Computed values

According to DFT (r2SCAN), monoclinic Hf0.5Zr0.5O2, space group P21/c, with Ge substituted on 6.25% of the cation sublattice (epitaxially strained to the (001) plane of the polar phase at +3% biaxial strain, in its own lowest-energy orientation, single Hf15Zr15Ge2O64 SQS) (remark: not checked against measurements) has an average clamped static dielectric constant of 19.1, a low-frequency clamped dielectric constant normal to the film, long and twofold axes in-plane of 20.9, a mean optical dielectric constant of 4.65, a minimum principal value of the static relative permittivity tensor at fixed strain of 16.4, a second-largest principal static permittivity at constant strain of 20.0 and a largest principal static dielectric constant at fixed strain of 21.1.
At the HSE06 on r²SCAN geometries level, a Zn atom (bonded to 4 O at 1.93 to 2.34 Å) in amorphous indium-zinc oxide (1:3 In:Zn) (quenched sample no. 2, free of defects) (remark: such values missed their lab check; a learned potential made the glass) shows a C_Q(⁶⁷Zn) of 45.2 MHz.
At the LAK on r²SCAN geometries level, an O atom (bonded to 2 In and 1 Zn; 4.00 Å from the defect) at an O vacancy (charge +2; the missing O was bonded to 3 Ga; nearest metals Ga at 1.7 Å, Ga at 2.1 Å, Ga at 2.7 Å, Ga at 2.7 Å and In at 3.3 Å) in amorphous phase of InGaZnO4 (3 K/ps quench) (remark: such values missed their lab check; a learned potential made the glass; includes a lasting rearrangement of the glass) shows a C_Q (e²qQ/h) of ¹⁷O of 5.73 MHz.
At the PBEsol on HSE06 geometries level, interstitial Cu in α-Al2O3 [R-3c] (charge 0, spin 1/2, about C1 symmetry, nucleus: O with 4 Al at 1.89 to 2.03 Å and 1 Cu at 2.33 Å, 3.7 Å from the atom with the most spin) (remark: this charge is never the stable one) shows a ¹⁷O Fermi contact term of -38.6 MHz, an A_dip(¹⁷O) (A∥ = A_iso + 2A_dip) of -1.82 MHz, an eQV_zz/h at the ¹⁷O nucleus of 1.88 MHz and an atomic spin population (Voronoi partitioning) of 0.018 electrons.
According to ωB97M-V/SMD//B3LYP-D4 with 12 explicit outer waters plus a DLPNO-CCSD(T) correction found without them, [Ga(H2O)6]³⁺(aq) + C2H4N4(aq) ⇌ [Ga(C2H4N4)(H2O)5]³⁺(aq) + H2O (ligand, in any protonation state: 3-amino-1,2,4-triazole) (remark: the same calculation in ωB97M-V/SMD missed its lab check; the method's mean absolute error on like measurements is 2.3 log units) has a log K for binding at 25 °C of 4.7.
At the transition-state theory on rev-vdW-DF2//r²SCAN+rVV10 level, the reaction HfCp(NMe2)3 → Hf(C5H5)(NMe2)2* + NMe2* (HfCp(NMe2)3 = (cyclopentadienyl)tris(dimethylamido)hafnium) at a full inhibitor layer of iodoethane (bound by EtI → C2H4* + I* + ½ H2; 2.5 per nm²) on clean Ru(0001) (surface cell area 1.57 nm², p = 10 Pa) (remark: not checked against measurements; from a constrained structure, not a true saddle; the final products' energy is unknown; the inhibitors move aside, over an unknown barrier; with estimated vibrations) shows a log10(net TOF / s⁻¹) at 150 °C, without competing reactions of -29.5, a log10(net TOF / s⁻¹) at 250 °C, without competing reactions of -25.2 and a log10(net TOF / s⁻¹) at 350 °C, without competing reactions of -22.3.
According to r²SCAN on r²SCAN+rVV10 geometries, a proton bound to O at the 180° domain wall on (100) in tetragonal PbTiO3 (film lattice parameters a and b pinned to SrTiO3, defect charge +1, on site (0.5, 0.5, 0) of the non-polar prototype cell, one defect in every 65 Å² of wall plane, wall held planar throughout its motion) (remark: not checked against measurements) has a domain-wall propagation barrier in the absence of the defect, at equal wall area of 0.331 eV.
According to DFT (r2SCAN), substitutional Ge on the As site at the (111) intrinsic stacking fault in AlAs [F-43m] (q = -1) (remark: not checked against measurements) has a dopant segregation energy at the site closest to the fault plane, taken from the side of the polar fault with the lower dopant energy, negative values meaning segregation is favored of 0.020 eV and a dopant segregation energy at the most favorable site near the fault, taken from the side of the polar fault with the lower dopant energy, negative values meaning segregation is favored of -0.002 eV.
According to transition-state theory on r²SCAN+rVV10, (cyclopentadienyl)tris(dimethylamido)hafnium adsorbed on a full inhibitor layer of methanesulfonic acid (bound by MeSO3H → CH3SO3* + ½ H2; 5.4 per nm²) on clean Cu(111) (surface cell area 1.48 nm², p = 10 Pa) (remark: not checked against measurements; the reference layer relaxed to a lower form; with estimated vibrations) has a lg θ_eq for molecular adsorption at 250 °C, with no reactions considered of -9.0.
At the r²SCAN-D4/SMD//B3LYP-D4 with no outer waters level, the aqueous conversion of [NbO(HPO4)(OH)2(H2O)]⁻ (distorted octahedral, singlet, ligand bound by 2 phosphoryl O, protonated at phosphoryl O) to [NbO(HPO4)(OH)2]⁻ (square pyramidal, singlet, ligand bound by 2 phosphoryl O, protonated at phosphoryl O) (balanced by liquid water; ligand, in any protonation state: phosphate) (remark: not checked against measurements) shows a ΔG° at 25 °C of 7.0 kJ mol⁻¹.
At the harmonic transition-state theory on RPBE//rev-vdW-DF2 level, the surface reaction MoO2Cl2_ads → MoOCl2_ads + O_ads on Mo(110) with 6.2 × 10¹⁴ cm⁻² of preadsorbed O (slab area 1.12 × 10⁻¹⁴ cm² per cell) (remark: the layer rearranges into a higher form than its reference, and a lower one may exist; an adsorbed state may be short-lived) shows a log10 of the backward rate constant in site⁻¹ s⁻¹ at 300 °C and unit coverages of 8.4.
At the DFT (r2SCAN) level, a Zn atom (neighbours O at 1.94, 1.95 and 2.14 Å; H at 1.67 Å; nearest metal Ga at 3.02 Å; 1.67 Å from the defect) at an O vacancy holding one H (charge +1; as H on metal; the missing O was bonded to 1 In, 1 Ga and 2 Zn; nearest metals Ga at 1.8 Å, Zn at 1.9 Å, In at 2.4 Å, Zn at 2.6 Å and Ga at 3.6 Å) in amorphous mixed oxide of indium, gallium and zinc in the atomic proportions 1:3:2 (remark: not checked against measurements; a learned potential made the glass; without the cell's charged background, about 0.2 eV higher per unit of positive charge; with the core hole its sign may differ) shows a Zn 1s binding energy shift in the initial-state approximation, relative to the Zn mean in the pristine film of 0.70 eV and a ΔE_B(Zn 1s, initial state) with respect to the same site in the defect-free cell of 0.41 eV.